Simulation summary

Cu3Au-type PdCu3 | PET-MAD-S 1.6 (machine-learned potential) | polycrystalline P-wave velocity 4.586 km/s | transverse acoustic velocity v_T in polycrystalline form 2.337 km/s | Debye temperature derived from elastic moduli 337.2 K; vs observed: PdCu3 (disordered fcc (A1), Fm-3m): Debye temperature = 323 K (calorimetric)
tetragonal Mn3N2 in I4/mmm, No. 139 | GGA-PBEsol | net magnetic moment μ 1.3 Bohr magnetons per atom
monoclinic Ba2MnB2O6 in C2/m, No. 12, ferromagnetic (010) sheets with alternating magnetization | HSE | theoretical E_g 4.8 eV
La2CoIr3B4C2 in P42/mcm | r²SCAN | density of electronic states g(E) within roughly 0.4 eV on either side of the Fermi level 0.529 states/eV per atom | energy relative to the C222 ordering -0.694 meV/atom